Computed values

[r²SCAN+D3(BJ)] Nb₂O₅ (P-1), Ga-on-Nb substitution, site fraction 1/8: net spin moment of the cell = 2 μB, largest spin moment on one atom = 0.992 μB
[DFT (LDA)] TiMnTe4 (P-3m1), Nb substituting for Ti, 1 in 4 (remark: doubtful): net spin moment of the cell = 10.37 μB
[DFT-r2SCAN] Y₂Sc₃In₃N₈ (Cmm2), neutral Sc vacancy (site 1 of 2), 32 atoms per supercell: net spin moment of the cell = 2.954 μB, largest spin moment on one atom = 0.413 μB
[DFT-r2SCAN] ThCdNAs (R-3m), neutral As vacancy, 32 atoms per supercell (remark: doubtful: the moment doesn't fit the electron count, so bands are partly filled on this k-mesh): net spin moment of the cell = 0.556 μB, largest spin moment on one atom = 0.048 μB
[r²SCAN-L] Mg₂SiO₄ (P-3m1), Mo-on-Si substitution, site fraction 1/6: net spin moment of the cell = 2 μB, largest spin moment on one atom = 1.589 μB
[DFT-PBEsol] Ruddlesden-Popper Ba₂SnO₄ (I4/mmm), C-on-O substitution (next to 1 Sn), with 25% carbon: net spin moment of the cell = 2 μB, largest spin moment on one atom = 1.164 μB
[DFT-PBEsol] RuAl₂ (I4/mmm), Pd-on-Al substitution, with 25% palladium (remark: doubtful): net spin moment of the cell = 0.136 μB, largest spin moment on one atom = 0.054 μB
[DFT-PBEsol] KO₂Cl (Cmcm), P-on-O substitution, with 6.25% phosphorus: net spin moment of the cell = 1 μB, largest spin moment on one atom = 0.269 μB
[r²SCAN+D3(BJ)] AlBr4 (P-1), neutral Li interstitial, 30-atom cell: net spin moment of the cell = 1 μB, largest spin moment on one atom = 0.382 μB
[DFT-PBEsol] BaLa₂ZnS₅ (I4/mcm), Hf-on-La substitution, site fraction 1/8 (remark: doubtful): net spin moment of the cell = 0.111 μB, largest spin moment on one atom = 0.027 μB
[r²SCAN+rVV10] LiInSi₂O₆ (C2/c), Pb-on-In substitution, site fraction 1/4: net spin moment of the cell = 1 μB, largest spin moment on one atom = 0.204 μB
[BLYP] BaSi2 (P4332), As substituting for Si, 1 in 16 (remark: doubtful): net spin moment of the cell = 0.277 μB, largest spin moment on one atom = 0.012 μB